## (10-1) X2-Er2SiO5 surface [C2/c, No. 15], terminated by O over O and Er, from the bulk band edges
r2SCAN results
remark: 4f levels left out
IP: 7.5 eV

## fischesserite Ag3AuSe2, F_Se
HSE06 results
donor level (+/0) above E_v: 0.89 eV
donor ionization energy (+/0): 0.00 eV

## hexagonal LiMg4Os2H13 [P63/mmc, No. 194], Os_Mg, Wyckoff 4e, x = 0, y = 0, z = 0.15
HSE06 results
remark: further charges may be stable
transition level (4+/3+) above E_v: 0.99 eV
transition level (4+/3+) below E_c: 3.60 eV
triple donor level (3+/2+) above E_v: 1.47 eV
triple donor level (3+/2+) below E_c: 3.12 eV
double donor level (2+/+) above E_v: 1.69 eV
double donor level (2+/+) below E_c: 2.90 eV

## (001) monoclinic Cu2HgSiTe2Se2 surface [C2, No. 5], terminated by half a plane of Hg over Te, from the bulk band edges
r²SCAN+rVV10 results
IP: 4.7 eV